First-principles data

formula & symmetry & system & method & theoretical HOMO-LUMO gap [eV] \\
\hline
InGa$_{2}$Al$_{3}$As$_{6}$ & Pm & neutral As vacancy (site 3 of 6), 24-atom supercell & PBEsol & 0.000 \\
HfSiS & P4/nmm & neutral S vacancy, under -1% of biaxial strain in the (001) plane, 24-atom cell & LDA & 0.000 \\
Li$_{2}$NbBiO$_{6}$ & R3 & - & HSE06@PBE & 2.936 \\
ε-FeSi & P2$_{1}$3 & substitutional Mn impurity at the Fe site, with 12.5% manganese & PBEsol & 0.000 \\
Al$_{2}$PSb & Pmm2 & substitutional Pb impurity at the Al site (next to 3 P and 1 Sb), on 1 of 12 sublattice sites & PBE+D3(BJ) & 0.000 \\
D019 Ti$_{3}$Al & - & neutral Al vacancy, 24-atom supercell & PBE & 0.000 \\
wurtzite CdO & - & neutral interstitial O, biaxially strained by -1% in the (0001) plane, cell of 36 atoms & SCAN & 0.000 \\
KMo$_{3}$Se$_{3}$ & P6$_{3}$/m & - & optB86b-vdW & 0.000 \\